Mo12As3P (Fm-3) was studied in SG4, where its heat of formation equals -0.13 eV atom⁻¹. Within r2SCAN, Cs8SeSTe2 (P2/m) (on the lattice of Rb8SeSTe2) is found to have a conduction-band effective mass of 0.33 m₀.